Calculated properties

NbOsSi2 (space group Pbam) | DFT (r2SCAN) | heat of formation: -0.53 eV atom⁻¹
ScNi (space group Cmcm) | derived from r2SCAN, and from the RPA on the lowest face (on RPBE's orbitals, with r2SCAN's relaxation) | shear modulus × atomic spacing / surface energy (RPA): 5.5
IrPd2Al2Sb (space group P4/nmm) | DFT-PBEsol | shear modulus: 50 GPa | elastic modulus (E): 130 GPa
BiAlO3 (space group R-3) | DFT (r2SCAN) | density: 6.27 g/cm3 | formation energy ΔEcp relative to the most competing phases: 51 meV atom⁻¹ | cohesion energy: 5.15 eV atom⁻¹ [lab value: BiAlO3 (perovskite, R3c): density 8.201 g/cm³ (from unit-cell volume)]